Computed values

crystal & case & functional & remark & ZPE correction to E$_D$ [eV] \\
\hline
excess nitrogen atom in a-W$_2$C & mean across supercells & DFT (r2SCAN) & not checked against measurements; a most stable site has a host atom moved to another place, and a lower one may have been missed; the chain of hops may not join up in DFT; a learned potential made the glass & -0.03 \\